Calculated properties

Formula & Symmetry & System & Theory & Calculated bandgap energy [eV] \\
\hline
Zn-Al compound ZnAl & P4/nmm, no. 129 & (100)-oriented surface, film 9.8 angstroms in thickness & HISS & 0.00 \\
Co-Ni compound Co$_2$Ni & I4/mmm, no. 139 & - & AM05 & 0.00 \\